Simulation summary

hydroxylated monoclinic HfO2(001) surface (7.6 bridging OH/nm²), surface Hf atom (bonded to 6 O, and to F of the adsorbate; 1.5 Å below the adsorbate-free surface's top heavy atom) beside reacted MoF6 (split into F5MoO (with O from the slab, on Hf) and F (on Hf)), coverage 0.95 × 10¹⁴ cm⁻² | PBEsol ΔSCF on r2SCAN+rVV10 geometries (remark: its lab check passed, but had no case like this; other products may be lower; less sure for a transition metal in a compound) | hafnium 4f7/2 core-electron binding energy shift (ΔCEBE) from the same level in the substrate 0.52 eV